[LAK] orthorhombic InGa4Sb3Te3 [Pmm2] (remark: doubtful: it includes the strain energy of another functional's geometry): ΔH_mix relative to Ga5Sb3Te3 (Pmm2) and In5Sb3Te3 (Pmm2) = 15.20 meV/atom